DFT results

Al5P2Sb3 (I-4m2), neutral Al-on-Sb antisite (site 2 of 2), 50-atom cell | TPSSh | calculated widest gap near the Fermi level: 0.665 eV | calculated gap between filled and empty levels: 0.665 eV | net spin moment of the cell: 2 μB | largest spin moment on one atom: 0.194 μB
CaRuO4 (I41/amd) | RS-DDH | calculated widest gap near the Fermi level: 2.503 eV | calculated gap between filled and empty levels: 2.503 eV | largest spin moment on one atom: 0.910 μB
M'-type gadolinium orthotantalate, lanthanum incorporated on the gadolinium sublattice (La(Gd)), on 1 of 4 sublattice sites | HSE06 hybrid DFT | calculated widest gap near the Fermi level: 5.607 eV | calculated gap between filled and empty levels: 5.607 eV | net spin moment of the cell: 21 μB | largest spin moment on one atom: 6.844 μB
Sr2SeBr2, sulfur incorporated on the bromine sublattice (S(Br)) in a sheet, on 1 of 14 sublattice sites | HSE03 (remark: doubtful: the step to a band edge, which was taken from another method's bands, may not hold here) | calculated widest gap near the Fermi level: 2.697 eV
ordered In0.25Al0.75P0.5As0.5 (R3m, rhombohedral), tellurium incorporated on the phosphorus sublattice (Te(P)) (next to 1 Al and 3 In), on 1 of 8 sublattice sites | r2SCAN meta-GGA | calculated widest gap near the Fermi level: 1.413 eV | calculated gap between filled and empty levels: 0.000 eV
B4P2AsSb (Cm), Sn substituting for As, 1 in 4 | DFT-LDA | calculated widest gap near the Fermi level: 0.572 eV | calculated gap between filled and empty levels: 0.000 eV
molybdenum(IV) telluride (P-6m2, hexagonal) | HSE06 hybrid DFT | calculated widest gap near the Fermi level: 1.266 eV | calculated gap between filled and empty levels: 1.266 eV [observed: MoTe2 (2H): band gap = 1.0 eV (approximate value)]
La2ZnO4 (P-1, triclinic), arsenic incorporated on the oxygen sublattice (As(O)) (site 4 of 4), on 1 of 16 sublattice sites | RS-DDH | calculated widest gap near the Fermi level: 2.352 eV | calculated gap between filled and empty levels: 2.352 eV | net spin moment of the cell: 1 μB | largest spin moment on one atom: 0.390 μB
Mg2CdS2Se (Cmc21, orthorhombic), gold incorporated on the magnesium sublattice (Au(Mg)), on 1 of 12 sublattice sites | HSE06 hybrid DFT | calculated widest gap near the Fermi level: 1.750 eV | calculated gap between filled and empty levels: 0.895 eV | net spin moment of the cell: 1 μB | largest spin moment on one atom: 0.271 μB
indium titanate (Cmcm, orthorhombic), neutral oxygen monovacancy (V(O)) (4-fold site), supercell of 32 atoms | DD-r2SCANH | calculated widest gap near the Fermi level: 3.260 eV | calculated gap between filled and empty levels: 3.260 eV
ordered Ga0.875Al0.125Se0.875S0.125 (P3m1, trigonal), germanium incorporated on the gallium sublattice (Ge(Ga)) (site 4 of 7), on 1 of 21 sublattice sites | B1WC (remark: doubtful) | calculated widest gap near the Fermi level: 0.453 eV | net spin moment of the cell: 1 μB
Mg2Cd2Se3Te (C2), Cl substituting for Se (site 2 of 2), 1 in 12 | HSE06 hybrid DFT | calculated widest gap near the Fermi level: 2.157 eV | calculated gap between filled and empty levels: 0.000 eV
Ba2OsInO6 (Fm-3m, cubic), potassium incorporated on the barium sublattice (K(Ba)), on 1 of 6 sublattice sites | HSEsol (remark: not the ground state) | calculated widest gap near the Fermi level: 1.452 eV | calculated gap between filled and empty levels: 0.000 eV | net spin moment of the cell: 8 μB | largest spin moment on one atom: 1.571 μB
Cs2LiMnO4 (Cmc21) | HSE06 hybrid DFT | calculated widest gap near the Fermi level: 3.692 eV | calculated gap between filled and empty levels: 3.692 eV | largest spin moment on one atom: 1.634 μB
Cs2PoBr6 (Fm-3m, cubic), bismuth incorporated on the polonium sublattice (Bi(Po)), on 1 of 4 sublattice sites | DFT (PBEsol) | calculated widest gap near the Fermi level: 1.968 eV | calculated gap between filled and empty levels: 0.000 eV
KH4F5 (I41/a), Se substituting for F (3-fold site), 1 in 20 | B3LYP | calculated widest gap near the Fermi level: 3.659 eV | calculated gap between filled and empty levels: 2.139 eV | net spin moment of the cell: 1 μB